ordered Mg0.5Cd0.5Te (R3m) / r²SCAN+rVV10 / r2SCAN phonon thermal conductivity in the a direction at room temperature from Boltzmann transport theory 6.07 W/m·K / b-axis κl at room temperature obtained by solving the BTE with the r²SCAN functional 6.07 W/m·K / lattice thermal conductivity along [001] at room temperature obtained by solving the BTE with r2SCAN force constants 5.27 W/m·K / phonon MFP at 50% of cumulative κL at room temperature from the Boltzmann transport equation with r2SCAN 94.8 nm / isotopically pure average lattice thermal conductivity at room temperature (r2SCAN, BTE) 5.93 W/m·K / τ_4ph⁻¹/τ_tot⁻¹ for heat-carrying modes (r2SCAN-BTE, T = 300 K) 24.0 %
CaZnOS (calcium zinc oxysulfide) (P63mc) / DFT-r2SCAN / r2SCAN phonon thermal conductivity in the a direction at room temperature from Boltzmann transport theory 7.63 W/m·K / b-axis κl at room temperature obtained by solving the BTE with the r²SCAN functional 7.63 W/m·K / lattice thermal conductivity along [001] at room temperature obtained by solving the BTE with r2SCAN force constants 6.00 W/m·K / phonon MFP at 50% of cumulative κL at room temperature from the Boltzmann transport equation with r2SCAN 24.1 nm / isotopically pure average lattice thermal conductivity at room temperature (r2SCAN, BTE) 7.24 W/m·K / τ_4ph⁻¹/τ_tot⁻¹ for heat-carrying modes (r2SCAN-BTE, T = 300 K) 8.6 %